Computed values

Calculations on TeBr [C2/m] (+2.25% shear strain between [010] and [100]) with r²SCAN+D3(BJ) yield an energy difference ΔE with respect to the unstrained lattice of 0.710 meV per atom and a shear component of the stress tensor of 0.300 GPa.

Calculations on CSe2 [Cmce] (at 3 GPa) with DFT-LDA yield a harmonic mean of the directional hole effective masses of 0.421 m0.

Calculations on Mn$_2$HgS$_2$Te [I$\bar{4}$m2] with DFT-LDA (remark: not the ground state) yield an electronic density of states near the Fermi level (within about 0.2 eV) of 0.574 states/eV per atom, a spin polarization near E$_F$ of -46.71 % and a maximum local spin moment of 3.979 Bohr magnetons.

With HSE, we obtain for K3TaSeTe3 [R3m] a lattice parameter a of 12.30 Å, a unit-cell edge length c of 7.099 Å, a crystallographic density D$_x$ of 4.069 g/cm³ and a mean distance to the closest neighbouring atom of 2.806 Å.